optB86b-vdW predicts that NiSn$_{4}$ [Fmmm] (remark: doubtful: it includes the strain energy of another functional's geometry) has a formation energy from the elements of -0.1 eV atom⁻¹.
RPA@r²SCAN predicts that Tl2HSBr [P4mm] has a formation energy from the elements of -0.6 eV atom⁻¹.
DFT-PBEsol predicts that CoNiB$_{2}$ [Amm2] has a formation energy from the elements of -0.4 eV atom⁻¹.
hybrid DFT (HSE06) predicts that Sn3SeTe2 [C2/c] (remark: doubtful: it includes the strain energy of another functional's geometry) has a formation energy from the elements of -0.3 eV atom⁻¹.
r²SCAN+rVV10 predicts that CaCrBr$_{5}$Cl [P1] has a formation energy from the elements of -1.6 eV atom⁻¹.
DFT-PBEsol predicts that CaB$_{2}$Se$_{4}$ [Cccm] has a formation energy from the elements of -0.7 eV atom⁻¹.
DFT-PBEsol predicts that Ba$_{2}$Ga$_{3}$Si$_{3}$In$_{2}$ [C2] has a formation energy from the elements of -0.3 eV atom⁻¹.
DFT (r2SCAN) gives Ir$_{2}$MnGa [P4/mmm] a formation energy from the elements of -0.5 eV atom⁻¹.